First-principles data

* Bi2Ag2SO3 (Imm2): HSE06@PBE calculated smallest direct gap 0.964 eV
* ordered MoS1.5Se0.5, two-dimensional structure, uniaxial Δa/a0 = -0.75%, with a the shortest lattice vector: DFT (PBE) (remark: doubtful) electron affinity 3.90 eV